{"formula": "cubic FeNi3S4", "sg": "P-43m", "xc": "PET-OMat-S (machine-learned potential)", "enthalpy of formation [eV/atom]": -0.42}
{"formula": "orthorhombic Nb5CoRu5Pt", "sg": "Imm2", "xc": "SevenNet-l3i5 (machine-learned potential)", "enthalpy of formation [eV/atom]": -0.25}
{"formula": "MoWRh2Co4", "sg": "Amm2", "xc": "mBEEF", "remark": "doubtful: it includes the strain energy of another functional's geometry", "enthalpy of formation [eV/atom]": -0.06}
{"formula": "Hf2Nb2Ge3", "sg": "C2/m", "xc": "SOGGA", "remark": "doubtful: it includes the strain energy of another functional's geometry", "enthalpy of formation [eV/atom]": -0.49}